Task: estimate the r2SCAN meta-GGA result for V₂Pd₂C (space group R3̄m).
Answer: unscreened Drude plasma energy 4.87 eV, smallest principal Drude plasma energy ħω_p 2.96 eV, lowest plasmon frequency 11.18 eV, solar energy absorption of an opaque layer 37 %, VLT (10 nm film) 16 % and hyperbolic window width 0.00 eV

Q: What does r2SCAN meta-GGA give for Ca₂Pd₃Ge₂ (space group Pmma)?
A: The unscreened Drude plasma energy is 3.19 eV, the smallest principal Drude plasma energy ħω_p is 1.60 eV, the lowest plasmon frequency is 12.37 eV, the plasmonic quality factor −ε1/ε2 at 633 nm is 0.58, the solar energy absorption of an opaque layer is 41 % and the VLT (10 nm film) is 37 %.

Q: What does r2SCAN meta-GGA give for Rh₂CoSb (space group I4/mmm)?
A: The unscreened Drude plasma energy is 5.26 eV, the smallest principal Drude plasma energy ħω_p is 4.37 eV, the lowest plasmon frequency is 22.27 eV, the solar energy absorption of an opaque layer is 43 %, the VLT (10 nm film) is 17 % and the hyperbolic window width is 0.00 eV.

Task: estimate the r2SCAN meta-GGA result for HfNi4Zn8 (space group I4/mmm).
Answer: unscreened Drude plasma energy 4.35 eV, smallest principal Drude plasma energy ħω_p 3.73 eV, lowest plasmon frequency 13.81 eV, plasmonic quality factor −ε1/ε2 at 633 nm 0.12, solar energy absorption of an opaque layer 35 % and VLT (10 nm film) 26 %

Q: What does r2SCAN meta-GGA give for VFeRh₄Zn₂ (space group P4/mmm)?
A: The unscreened Drude plasma energy is 2.03 eV, the smallest principal Drude plasma energy ħω_p is 1.86 eV, the solar energy absorption of an opaque layer is 39 %, the VLT (10 nm film) is 11 %, the hyperbolic window width is 0.00 eV and the mean imaginary dielectric constant ε₂ due to interband transitions at wavelengths of 800 to 2500 nm is 39.

Task: estimate the r2SCAN meta-GGA result for MgGaAl (space group Pnma).
Answer: unscreened Drude plasma energy 5.18 eV, smallest principal Drude plasma energy ħω_p 4.14 eV, lowest plasmon frequency 14.11 eV, solar energy absorption of an opaque layer 31 %, VLT (10 nm film) 7 % and hyperbolic window width 0.00 eV

Q: What does r2SCAN meta-GGA give for Sr2Zn3Ge (space group Pmm2)?
A: The unscreened Drude plasma energy is 4.06 eV, the smallest principal Drude plasma energy ħω_p is 3.71 eV, the lowest plasmon frequency is 2.75 eV, the extent of the optically clear region above the plasmon energy is 0.00 eV, the plasmonic quality factor −ε1/ε2 at 633 nm is 0.48 and the solar energy absorption of an opaque layer is 46 %.

Task: estimate the r2SCAN meta-GGA result for Y₄PtGa₁₂ (space group Im3̄m).
Answer: unscreened Drude plasma energy 3.66 eV, lowest plasmon frequency 14.61 eV, plasmonic quality factor −ε1/ε2 at 633 nm 0.20, solar energy absorption of an opaque layer 34 %, VLT (10 nm film) 17 % and mean imaginary dielectric constant ε₂ due to interband transitions at wavelengths of 800 to 2500 nm 58

Task: estimate the r2SCAN meta-GGA result for CaLaGa2 (space group P4/mmm).
Answer: unscreened Drude plasma energy 4.48 eV, smallest principal Drude plasma energy ħω_p 4.41 eV, lowest plasmon frequency 11.27 eV, plasmonic quality factor −ε1/ε2 at 633 nm 0.27, solar energy absorption of an opaque layer 38 % and VLT (10 nm film) 20 %

Task: estimate the r2SCAN meta-GGA result for Mg4In7Al (space group P-3m1).
Answer: unscreened Drude plasma energy 7.37 eV, smallest principal Drude plasma energy ħω_p 5.53 eV, lowest plasmon frequency 11.46 eV, plasmonic quality factor −ε1/ε2 at 633 nm 1.4, solar energy absorption of an opaque layer 16 % and VLT (10 nm film) 12 %

Q: What does r2SCAN meta-GGA give for Mg₄Pd₅Bi (space group P4/mmm)?
A: The unscreened Drude plasma energy is 5.75 eV, the smallest principal Drude plasma energy ħω_p is 4.74 eV, the lowest plasmon frequency is 13.87 eV, the plasmonic quality factor −ε1/ε2 at 633 nm is 0.83, the solar energy absorption of an opaque layer is 30 % and the VLT (10 nm film) is 34 %.

Task: estimate the r2SCAN meta-GGA result for Ti₄WAu₃ (space group P4/mmm).
Answer: unscreened Drude plasma energy 4.09 eV, smallest principal Drude plasma energy ħω_p 2.89 eV, lowest plasmon frequency 12.80 eV, solar energy absorption of an opaque layer 42 %, VLT (10 nm film) 24 % and hyperbolic window width 0.00 eV

Task: estimate the r2SCAN meta-GGA result for CeCo₃B₂ (space group P6/mmm).
Answer: unscreened Drude plasma energy 2.92 eV, lowest plasmon frequency 13.72 eV, solar energy absorption of an opaque layer 43 %, VLT (10 nm film) 17 % and mean imaginary dielectric constant ε₂ due to interband transitions at wavelengths of 800 to 2500 nm 34

Q: What does r2SCAN meta-GGA give for PdAuGe₂ (space group P3̄m1)?
A: The unscreened Drude plasma energy is 6.85 eV, the smallest principal Drude plasma energy ħω_p is 6.31 eV, the lowest plasmon frequency is 11.48 eV, the plasmonic quality factor −ε1/ε2 at 633 nm is 0.76, the solar energy absorption of an opaque layer is 27 % and the VLT (10 nm film) is 21 %.

Q: What does r2SCAN meta-GGA give for Ni₂IrSi (space group Fmmm)?
A: The unscreened Drude plasma energy is 2.91 eV, the smallest principal Drude plasma energy ħω_p is 2.64 eV, the lowest plasmon frequency is 20.71 eV, the solar energy absorption of an opaque layer is 40 %, the VLT (10 nm film) is 17 % and the hyperbolic window width is 0.00 eV.

Q: What does r2SCAN meta-GGA give for Y₃CuGa₃Ge₂ (space group P6̄2m)?
A: The unscreened Drude plasma energy is 3.63 eV, the smallest principal Drude plasma energy ħω_p is 3.53 eV, the lowest plasmon frequency is 14.71 eV, the solar energy absorption of an opaque layer is 43 %, the VLT (10 nm film) is 20 % and the hyperbolic window width is 0.00 eV.

Task: estimate the r2SCAN meta-GGA result for Ba₃YZn₄ (space group P4/mmm).
Answer: unscreened Drude plasma energy 3.81 eV, smallest principal Drude plasma energy ħω_p 1.96 eV, lowest plasmon frequency 8.96 eV, plasmonic quality factor −ε1/ε2 at 633 nm 0.50, solar energy absorption of an opaque layer 38 % and VLT (10 nm film) 36 %

Q: What does r2SCAN meta-GGA give for Mg₅TiIr₆ (space group Immm)?
A: The unscreened Drude plasma energy is 5.79 eV, the smallest principal Drude plasma energy ħω_p is 4.86 eV, the lowest plasmon frequency is 17.27 eV, the solar energy absorption of an opaque layer is 35 %, the VLT (10 nm film) is 27 % and the hyperbolic window width is 0.00 eV.

Task: estimate the r2SCAN meta-GGA result for CaYCuAu (space group Amm2).
Answer: unscreened Drude plasma energy 3.77 eV, smallest principal Drude plasma energy ħω_p 3.13 eV, lowest plasmon frequency 11.37 eV, plasmonic quality factor −ε1/ε2 at 633 nm 0.92, solar energy absorption of an opaque layer 34 % and VLT (10 nm film) 44 %

Q: What does r2SCAN meta-GGA give for SrIrZn (space group Imma)?
A: The unscreened Drude plasma energy is 3.36 eV, the smallest principal Drude plasma energy ħω_p is 3.23 eV, the lowest plasmon frequency is 11.98 eV, the plasmonic quality factor −ε1/ε2 at 633 nm is 0.29, the solar energy absorption of an opaque layer is 42 % and the VLT (10 nm film) is 30 %.

Q: What does r2SCAN+rVV10 give for In3Se4 (space group C2/m)?
A: The unscreened Drude plasma energy is 2.74 eV, the smallest principal Drude plasma energy ħω_p is 1.49 eV, the lowest plasmon frequency is 1.04 eV, the interband threshold energy Eib is 0.38 eV, the extent of the optically clear region above the plasmon energy is 0.24 eV and the solar energy absorption of an opaque layer is 67 %.

Task: estimate the r2SCAN meta-GGA result for Ni₃Cu (space group R3̄m).
Answer: unscreened Drude plasma energy 6.14 eV, smallest principal Drude plasma energy ħω_p 5.96 eV, plasmonic quality factor −ε1/ε2 at 633 nm 0.77, solar energy absorption of an opaque layer 29 %, VLT (10 nm film) 28 % and hyperbolic window width 0.00 eV

Task: estimate the r2SCAN meta-GGA result for NpAl₂ (space group Fd3̄m).
Answer: unscreened Drude plasma energy 3.03 eV, lowest plasmon frequency 14.53 eV, plasmonic quality factor −ε1/ε2 at 633 nm 0.14, solar energy absorption of an opaque layer 38 %, VLT (10 nm film) 19 % and mean imaginary dielectric constant ε₂ due to interband transitions at wavelengths of 800 to 2500 nm 51

Q: What does r2SCAN meta-GGA give for UMn₂ (space group Fd3̄m)?
A: The unscreened Drude plasma energy is 3.05 eV, the lowest plasmon frequency is 10.71 eV, the plasmonic quality factor −ε1/ε2 at 633 nm is 0.26, the solar energy absorption of an opaque layer is 36 %, the VLT (10 nm film) is 16 % and the mean imaginary dielectric constant ε₂ due to interband transitions at wavelengths of 800 to 2500 nm is 57.

Task: estimate the r2SCAN meta-GGA result for Zr3Sn4Sb2 (space group C2).
Answer: unscreened Drude plasma energy 3.69 eV, smallest principal Drude plasma energy ħω_p 3.58 eV, lowest plasmon frequency 16.03 eV, solar energy absorption of an opaque layer 40 %, VLT (10 nm film) 14 % and hyperbolic window width 0.00 eV

Task: estimate the r2SCAN meta-GGA result for Au₄Ga₃Sb₃ (space group P3m1).
Answer: unscreened Drude plasma energy 5.17 eV, smallest principal Drude plasma energy ħω_p 4.90 eV, lowest plasmon frequency 13.00 eV, plasmonic quality factor −ε1/ε2 at 633 nm 0.72, solar energy absorption of an opaque layer 25 % and VLT (10 nm film) 16 %

Q: What does r2SCAN meta-GGA give for HfZrP₂ (space group P3̄m1)?
A: The unscreened Drude plasma energy is 3.27 eV, the smallest principal Drude plasma energy ħω_p is 2.44 eV, the lowest plasmon frequency is 19.11 eV, the plasmonic quality factor −ε1/ε2 at 633 nm is 0.13, the solar energy absorption of an opaque layer is 45 % and the VLT (10 nm film) is 27 %.

Q: What does r2SCAN meta-GGA give for La₃PdPt₂Sn₃ (space group P6̄2m)?
A: The unscreened Drude plasma energy is 2.38 eV, the smallest principal Drude plasma energy ħω_p is 1.98 eV, the lowest plasmon frequency is 13.36 eV, the plasmonic quality factor −ε1/ε2 at 633 nm is 0.12, the solar energy absorption of an opaque layer is 46 % and the VLT (10 nm film) is 26 %.

Q: What does r2SCAN meta-GGA give for CoMn2S4 (space group Fd-3m)?
A: The unscreened Drude plasma energy is 2.16 eV, the lowest plasmon frequency is 20.62 eV, the solar energy absorption of an opaque layer is 61 %, the VLT (10 nm film) is 46 % and the mean imaginary dielectric constant ε₂ due to interband transitions at wavelengths of 800 to 2500 nm is 16.

Task: estimate the r2SCAN meta-GGA result for Rh2GeSb (space group P21/m).
Answer: unscreened Drude plasma energy 3.64 eV, smallest principal Drude plasma energy ħω_p 2.50 eV, lowest plasmon frequency 19.62 eV, solar energy absorption of an opaque layer 49 %, VLT (10 nm film) 22 % and hyperbolic window width 0.00 eV

Q: What does r2SCAN meta-GGA give for Ba₂Mg₃Pt₂ (space group C2/m)?
A: The unscreened Drude plasma energy is 3.18 eV, the smallest principal Drude plasma energy ħω_p is 2.67 eV, the lowest plasmon frequency is 7.12 eV, the plasmonic quality factor −ε1/ε2 at 633 nm is 0.47, the solar energy absorption of an opaque layer is 42 % and the VLT (10 nm film) is 38 %.

Q: What does r2SCAN meta-GGA give for CaCu₁₀Ag (space group Pmmm)?
A: The unscreened Drude plasma energy is 5.64 eV, the smallest principal Drude plasma energy ħω_p is 5.22 eV, the lowest plasmon frequency is 7.48 eV, the plasmonic quality factor −ε1/ε2 at 633 nm is 0.75, the solar energy absorption of an opaque layer is 29 % and the VLT (10 nm film) is 31 %.